Calculated properties

crystal; symmetry; system; method; remark; result
Lu3TlC; Pm-3m; holes in the valence band; r²SCAN + spin-orbit coupling; The undoped crystal's own electrons and holes change the coefficient by 10 μV/K or more up to 10²⁰ per cm³ at 300 K, up to 10²⁰ at 600 K and up to 10²¹ at 900 K, and the second set's often at heavier doping and lower temperature too. Those values, of which some even have their sign reversed, hang on the overlap, and on giving electrons and holes the same relaxation time. r2SCAN can close a real gap. HSE06 gives these bands no gap; "absolute Seebeck coefficient S(T = 300 K) at doping level N = 1e+18 cm⁻³ -64 μV/K; absolute Seebeck coefficient S(T = 300 K) at doping level N = 1e+19 cm⁻³ -59 μV/K; absolute Seebeck coefficient S(T = 300 K) at doping level N = 1e+20 cm⁻³ 24 μV/K; absolute Seebeck coefficient S(T = 300 K) at doping level N = 1e+21 cm⁻³ 57 μV/K"
Ca2Pd(PO4)2; C2/m; holes; HSE06 + spin-orbit coupling; The holes are so heavy that they may hop rather than move in bands, which the calculation assumes; "absolute Seebeck coefficient S(T = 300 K) at doping level N = 1e+18 cm⁻³ 772 μV/K; absolute Seebeck coefficient S(T = 300 K) at doping level N = 1e+19 cm⁻³ 574 μV/K; absolute Seebeck coefficient S(T = 300 K) at doping level N = 1e+20 cm⁻³ 375 μV/K; absolute Seebeck coefficient S(T = 300 K) at doping level N = 1e+21 cm⁻³ 169 μV/K"
AgInGeSe4; I-4; holes in the valence band; HSE06 + spin-orbit coupling; -; "absolute Seebeck coefficient S(T = 300 K) at doping level N = 1e+18 cm⁻³ 443 μV/K; absolute Seebeck coefficient S(T = 300 K) at doping level N = 1e+19 cm⁻³ 262 μV/K; absolute Seebeck coefficient S(T = 300 K) at doping level N = 1e+20 cm⁻³ 158 μV/K; absolute Seebeck coefficient S(T = 300 K) at doping level N = 1e+21 cm⁻³ 107 μV/K"
Ba5Au2O8; I4/mmm; electrons; r²SCAN + spin-orbit coupling; -; "absolute Seebeck coefficient S(T = 300 K) at doping level N = 1e+18 cm⁻³ -437 μV/K; absolute Seebeck coefficient S(T = 300 K) at doping level N = 1e+19 cm⁻³ -245 μV/K; absolute Seebeck coefficient S(T = 300 K) at doping level N = 1e+20 cm⁻³ -89 μV/K; absolute Seebeck coefficient S(T = 300 K) at doping level N = 1e+21 cm⁻³ -20 μV/K"
Sr2Cu2ZnO2Se2; I4/mmm; holes in the valence band; HSE06 + spin-orbit coupling; -; "absolute Seebeck coefficient S(T = 300 K) at doping level N = 1e+18 cm⁻³ 533 μV/K; absolute Seebeck coefficient S(T = 300 K) at doping level N = 1e+19 cm⁻³ 338 μV/K; absolute Seebeck coefficient S(T = 300 K) at doping level N = 1e+20 cm⁻³ 163 μV/K; absolute Seebeck coefficient S(T = 300 K) at doping level N = 1e+21 cm⁻³ 62 μV/K"
Ag5(AsO4)F2; Amm2; electrons in the conduction band; r²SCAN + spin-orbit coupling; The undoped crystal's own electrons and holes change the coefficient by 10 μV/K or more up to 10¹⁹ per cm³ at 300 K, up to 10¹⁹ at 600 K and up to 10²⁰ at 900 K, and the second set's often at heavier doping and lower temperature too. Those values hang on the gap, and on giving electrons and holes the same relaxation time. r2SCAN usually makes a gap too narrow. HSE06 gives these bands a gap of 1.15 eV; "absolute Seebeck coefficient S(T = 300 K) at doping level N = 1e+18 cm⁻³ -86 μV/K; absolute Seebeck coefficient S(T = 300 K) at doping level N = 1e+19 cm⁻³ -116 μV/K; absolute Seebeck coefficient S(T = 300 K) at doping level N = 1e+20 cm⁻³ -51 μV/K"
ordered Cd0.5Zn0.5S; Pmc21; electrons in the conduction band; HSE06 + spin-orbit coupling; -; "absolute Seebeck coefficient S(T = 300 K) at doping level N = 1e+18 cm⁻³ -281 μV/K; absolute Seebeck coefficient S(T = 300 K) at doping level N = 1e+19 cm⁻³ -112 μV/K; absolute Seebeck coefficient S(T = 300 K) at doping level N = 1e+20 cm⁻³ -29 μV/K"
LaAlO3; I4/mcm; holes; HSE06 + spin-orbit coupling; -; "absolute Seebeck coefficient S(T = 300 K) at doping level N = 1e+18 cm⁻³ 712 μV/K; absolute Seebeck coefficient S(T = 300 K) at doping level N = 1e+19 cm⁻³ 514 μV/K; absolute Seebeck coefficient S(T = 300 K) at doping level N = 1e+20 cm⁻³ 325 μV/K; absolute Seebeck coefficient S(T = 300 K) at doping level N = 1e+21 cm⁻³ 160 μV/K"
δ-TaON; -; electrons in the conduction band; r²SCAN + spin-orbit coupling; -; "absolute Seebeck coefficient S(T = 300 K) at doping level N = 1e+18 cm⁻³ -427 μV/K; absolute Seebeck coefficient S(T = 300 K) at doping level N = 1e+19 cm⁻³ -233 μV/K; absolute Seebeck coefficient S(T = 300 K) at doping level N = 1e+20 cm⁻³ -79 μV/K"
ordered HgSe0.75S0.25; Pmn21; electrons in the conduction band; r²SCAN + spin-orbit coupling; The undoped crystal's own electrons and holes change the coefficient by 10 μV/K or more up to 10¹⁸ per cm³ at 300 K, up to 10¹⁹ at 600 K and up to 10¹⁹ at 900 K, and the second set's often at heavier doping and lower temperature too. Those values hang on the gap, and on giving electrons and holes the same relaxation time. r2SCAN usually makes a gap too narrow. HSE06 gives these bands a gap of 0.01 eV; "absolute Seebeck coefficient S(T = 300 K) at doping level N = 1e+18 cm⁻³ -89 μV/K; absolute Seebeck coefficient S(T = 300 K) at doping level N = 1e+19 cm⁻³ -61 μV/K"
SrLaMgNbO6; I-4; electrons in the conduction band; r²SCAN + spin-orbit coupling; -; "absolute Seebeck coefficient S(T = 300 K) at doping level N = 1e+18 cm⁻³ -682 μV/K; absolute Seebeck coefficient S(T = 300 K) at doping level N = 1e+19 cm⁻³ -484 μV/K; absolute Seebeck coefficient S(T = 300 K) at doping level N = 1e+20 cm⁻³ -289 μV/K; absolute Seebeck coefficient S(T = 300 K) at doping level N = 1e+21 cm⁻³ -122 μV/K"
Ca2HfS4; Cmmm; holes; HSE06 + spin-orbit coupling; -; "absolute Seebeck coefficient S(T = 300 K) at doping level N = 1e+18 cm⁻³ 467 μV/K; absolute Seebeck coefficient S(T = 300 K) at doping level N = 1e+19 cm⁻³ 275 μV/K; absolute Seebeck coefficient S(T = 300 K) at doping level N = 1e+20 cm⁻³ 130 μV/K; absolute Seebeck coefficient S(T = 300 K) at doping level N = 1e+21 cm⁻³ 83 μV/K"